Calculated properties

crystal	symmetry	case	method	result	measured
triclinic NbS2Br2	P-1	-	r2SCAN+rVV10	ρ 4.30 g cm⁻³; E_compound − E_competing phases -52 meV atom⁻¹; energy of cohesion 4.19 eV per atom	-
rhombohedral La2Th4Tc9Os3	R-3m	-	DFT (PBE)	ρ 12.59 g cm⁻³; E_compound − E_competing phases 38 meV atom⁻¹; energy of cohesion 6.82 eV per atom; DOS at E_F 1.10 per eV per atom	-
tetragonal ZrGeSb	P4/nmm	-	r2SCAN+rVV10	ρ 7.53 g cm⁻³; E_compound − E_competing phases -15 meV atom⁻¹; energy of cohesion 4.94 eV per atom; DOS at E_F 0.31 per eV per atom	-
Ti2Co2Ga10H	I4mm	no spin	DFT (r2SCAN)	ρ 7.14 g cm⁻³; energy of cohesion 3.53 eV per atom; DOS at E_F 0.324 per eV per atom	-
SrIr2	Fd-3m	no spin	DFT (r2SCAN)	ρ 13.75 g cm⁻³; energy of cohesion 5.67 eV per atom; DOS at E_F 1.155 per eV per atom	-
orthorhombic Rb2ZrO2S	Cmcm	-	DFT (r2SCAN)	ρ 3.88 g cm⁻³; E_compound − E_competing phases 46 meV atom⁻¹; energy of cohesion 5.07 eV per atom	-
monoclinic PuNiSi3	P2/m	-	DFT (r2SCAN)	ρ 7.80 g cm⁻³; energy of cohesion 4.97 eV per atom; DOS at E_F 0.588 per eV per atom	-
tetragonal ZnWO4	I-4	-	rev-vdW-DF2	ρ 3.57 g cm⁻³; E_compound − E_competing phases 112 meV atom⁻¹	ZnWO4 (P2/c): density = 7.87 g/cm³